{"formula": "VMoSTe3", "sg": "P3m1", "case": "I substituting for Te (site 2 of 3), 1 in 12", "xc": "rVV10", "density of electronic states g(E) within roughly 0.4 eV on either side of the Fermi level [states/eV per atom]": 0.365, "degree of spin polarisation around E_F [%]": -27.35, "total spin moment per cell [Bohr magnetons]": 2.922, "maximum local spin moment [Bohr magnetons]": 0.715}
{"formula": "MoNbSe2Te2", "sg": "P-6m2, No. 187", "case": "Sb(Nb) defect, 1 in 4", "xc": "r2SCAN", "remark": "doubtful", "density of electronic states g(E) within roughly 0.4 eV on either side of the Fermi level [states/eV per atom]": 0.296}
{"formula": "Mo2CSi", "sg": "P-6m2", "xc": "SCAN", "density of electronic states g(E) within roughly 0.4 eV on either side of the Fermi level [states/eV per atom]": 0.440}
{"formula": "Sn3AlLi4Sr4", "sg": "P3m1, No. 156", "xc": "PBEsol", "density of electronic states g(E) within roughly 0.4 eV on either side of the Fermi level [states/eV per atom]": 0.308, "alloy formation enthalpy from the P63/mmc parent compounds SrLiSn and SrLiAl [meV/atom]": -6.803}